[binary-encounter-Bethe (BEB) theory on Hartree-Fock orbitals with an ωB97M-V threshold] gaseous GaMe2(NH2), name: amidodimethylgallium (remark: not checked against measurements): 10 eV total electron ionisation (EI) cross-section = 0.0915 Å², 12 eV total electron ionisation (EI) cross-section = 0.551 Å², 15 eV total electron ionisation (EI) cross-section = 1.57 Å², 20 eV total electron ionisation (EI) cross-section = 4.19 Å², 30 eV total electron ionisation (EI) cross-section = 7.80 Å², 50 eV total electron ionisation (EI) cross-section = 10.9 Å²
[HSE06+D3(BJ)//r2SCAN+rVV10] a 6-atom Bi cluster on bare α-Al2O3(0001), unreacted with the surface (remark: the same calculation in r2SCAN+rVV10 missed its lab check; the flat form isn't level): energy of the heaped or upright form less the flat-lying form = -0.52 eV
[PBEsol on r2SCAN geometries] divanadium nitride in No. 162, ruthenium impurity atoms dissolved, rich limits set by the pure elements or spontaneous vacancies, ignoring other compounds (remark: not checked against measurements): Q_int (equilibrium, V-rich, from the most stable site) = 4.82 eV, Q_int (equilibrium, N-rich, from the most stable site) = 6.50 eV
[r2SCAN+rVV10//rev-vdW-DF2] the reaction SiH3Cl* → SiH3* + Cl* on Si-terminated TaSi2(10-12) (remark: not checked against measurements): ΔE_rxn (species adsorbed separately) = -0.61 eV